| Formula | Space group | System | Method | Remark | Result |
|---|---|---|---|---|---|
| NiRhZn₂ | P4/mmm | neutral Zn monovacancy, 32-atom cell, from the pure elements | MACE-MPA-0 (machine-learned potential) | - | energy of formation 2.33 eV |
| cobalt monotelluride (CoTe) | P4/nmm | atomically thin sheet, 1 layer | r²SCAN | - | near-Fermi-level density of states (DOS, window half-width ≈ 0.2 eV) 1.163 states/eV per atom |
| Ga3AlN3P | Pm | - | HISS | - | calculated largest energy gap near the Fermi level 1.328 eV; calculated HOMO-LUMO energy gap ΔEHL 1.328 eV |
| Rb2Na2Mg3CdBi4 | Fmm2 | - | PET-MAD-S 1.6 (machine-learned potential) | - | V/N 33.7 A^3/atom |
| Hf2ZrSnSe8 | P3m1 | Bi substituting for Sn, 1 in 4 | HISS | - | calculated largest energy gap near the Fermi level 0.286 eV; calculated HOMO-LUMO energy gap ΔEHL 0.000 eV |
| Zr3C | R-3m | (11-20) surface, 8.1 Å film | HSE | - | calculated electronic band gap 0.00 eV |
| Co₅Ni₆Pd | Cmmm | (010) slab, 5.2 Å film | PET-OMat-S (machine-learned potential) | - | specific surface energy 2.59 J/m^2 |
| ordered Sn₀.₅Ge₀.₅Te | Cm | neutral Sn antisite on the Ge site (site 3 of 4), 48-atom cell, from the pure elements | rev-vdW-DF2 | doubtful: it includes the strain energy of another functional's geometry | energy of formation -0.20 eV |
| Hf4S7Se | - | neutral Hf vacancy (site 2 of 4) in a sheet, 36-atom cell | SCAN+rVV10 | doubtful: the moment doesn't fit the electron count, so bands are partly filled on this k-mesh | net spin magnetization integrated over the cell 1 μB; maximum spin magnetic moment on a single atom 0.399 μB |
| Ga₃LaPt | I4mm | - | MACE-MPA-0 (machine-learned potential) | - | elastic stiffness c44 42.27 GPa; Poisson's ratio (Voigt–Reuss–Hill average) 0.313; polycrystalline longitudinal elastic wave velocity vl 3.865 km s⁻¹; transverse sound velocity vt of the polycrystalline aggregate 2.015 km s⁻¹; ΘD (elastic) 245.2 K |
| ordered Mg₀.₅Hg₀.₂₅Zn₀.₂₅S | P3m1 | (11-20) slab, 6.0 Å film | HSE | - | electron affinity 3.38 eV |
| Al₅Mo | R-3c | substitutional Au on the Mo site, 1 in 8 | GGA-PBEsol | - | energy of substitution 1.90 eV |
| W2SnS5Te | Cm | sheet, 2 layers | HSE | doubtful | VBM depth below vacuum 6.12 eV |
| Al₅Ga | P-6m2 | - | GGA-PBEsol | - | V/N 16.5 A^3/atom |
| Ge13C | I-4m2 | neutral Ge vacancy (site 6 of 7), 28-atom cell, C-rich | r²SCAN | - | energy of formation 2.80 eV |
| AgAl₄Au₃La₂ | P-4m2 | - | HSE | - | V/N 20.9 A^3/atom |
| tricalcium dinitride (Ca₃N₂) | P-3m1 | (10-11) slab, 8.9 Å film | GGA-PBEsol | - | electron affinity 1.56 eV |
| α-molybdic oxide | - | substitutional Li on the Mo site, 25% Li | rVV10 | - | net spin magnetization integrated over the cell 3 μB; maximum spin magnetic moment on a single atom 0.768 μB |
| MnO₂Rb | P-1 | neutral O monovacancy (site 4 of 6), 24-atom cell | LDA+U | not the ground state; doubtful: a missing or small moment may come from starting with too little spin, or none | net spin magnetization integrated over the cell 24 μB; maximum spin magnetic moment on a single atom 4.226 μB |
| ordered Ga₀.₇₅Al₀.₂₅Se | P3m1 | substitutional I on the Se site (site 5 of 8), 1 in 24 | DFT-LDA | - | calculated largest energy gap near the Fermi level 0.835 eV; calculated HOMO-LUMO energy gap ΔEHL 0.000 eV |
| BeCdHg₆Se₈ | P-42m | neutral Hg monovacancy (site 3 of 3), 32-atom cell, from the pure elements | HSE | doubtful: it includes the strain energy of another functional's geometry | energy of formation 2.60 eV |
| AsLa₂Te | R-3m | - | HSE | - | near-Fermi-level density of states (DOS, window half-width ≈ 0.2 eV) 0.363 states/eV per atom; average band velocity magnitude at EF 6.610 10⁵ m/s |
| InGaSTe | Pm | Cl substituting for Te (4-fold site), 1 in 8 | HSE | - | calculated largest energy gap near the Fermi level 0.715 eV; calculated HOMO-LUMO energy gap ΔEHL 0.000 eV |
| ZrTiSe2Te2 | - | sheet | DFT-LDA | doubtful | work function φ 5.08 eV |